Simulation summary

Crystal & Case & Functional & Remark & Stable charge q for E$_{F}$ at the VBM of monoclinic ZrO$_{2}$ [e] & Charge state of lowest formation energy, Fermi level at the CBM of monoclinic ZrO$_{2}$ [e] \\
\hline
an O vacancy near the interface of monoclinic ZrO2(001) on amorphous SiO2 & 4.6 Å into the amorphous SiO2 from interface 2, at a site bonded to 2 Si & HISS & one site in one model; shallow levels aren't counted & 2 & 0.00 \\